harmonic transition-state theory on RPBE//rev-vdW-DF2 gives the elementary step *RuCl4 + *AlH2 → *AlH2Cl + *RuCl3 on the Ru(0001) surface (remark: further bonds break past the saddle) a log10 of the site-normalized forward rate constant in s⁻¹ at unit coverages, 200 °C of 7.9, a log10 of the site-normalized forward rate constant in s⁻¹ at unit coverages, 300 °C of 8.8, a log10 of the site-normalized forward rate constant in s⁻¹ at unit coverages, 400 °C of 9.5 and a 300 °C reverse rate constant per site at unit coverages, log10(k/s⁻¹) of 0.8. RPBE//rev-vdW-DF2 gives the reaction CH3C* → CH2C* + H* on Si/Ti-terminated C54-TiSi2(131) (axes a < b < c) (remark: not checked against measurements) a ΔE_rxn (species adsorbed separately) of 0.22 eV.